## Ga3AlAsSb3 (space group Pmm2)
r²SCAN results
distance from gallium to the furthest atom in its first coordination sphere: 2.673 angstrom

## InGaAl2N4 (space group C2/m), at 5 GPa
r²SCAN results
distance from gallium to the furthest atom in its first coordination sphere: 2.152 angstrom
relative volume change: -1.992 %